DFT results

- MgZn3O4 [Pm, #6], Pm-ordered, unlike-pair fraction 42%: DFT (LDA) energy relative to the Pm order with 38% unlike pairs -0.789 meV/atom